Calculated properties

Compound; Symmetry; System; Functional; Result; experimental value
(11-20)-oriented rhombohedral AlBAs2 surface; R3m; 5.5 Å thick layer; DFT (PBEsol); "⟨dNN⟩ 2.087 angstrom; slab thickness d between the centres of the outermost atoms 4.522 angstrom; closest atom–atom distance 1.786 angstrom"; -
(101)-oriented tetragonal CeFe2Si2 surface; I4/mmm; 3.6 Å thick layer; PET-OMat-S (machine-learned potential); E_surf 2.0 J/m^2; -
chalcopyrite CuInSe2; -; -; DFT (PBEsol); heat of formation -0.4 eV/atom; formation enthalpy = -200 kJ/mol
CdZn4SSe4; Cm; -; DFT (PBEsol); "cell length a 6.927 angstrom; cell parameter along the b axis 3.999 angstrom; unit-cell parameter c 16.64 angstrom"; -